DFT results

We ran transition-state theory on RPBE with PBEsol's prefactor on an isolated Ir adatom at the A step of stepped Pt(111) (square microfacet) (remark: the same calculation in r2SCAN+rVV10 missed its lab check on barriers; functionals disagree on its spin; the prefactor is assumed, and may be tenfold off; only a scale, as the barrier is under 3 kT) and found that its per-path rate constant for interlayer exchange down the step at 250 °C is 2.9e+11 s⁻¹ and its per-path rate constant for interlayer exchange down the step at 400 °C is 5e+11 s⁻¹.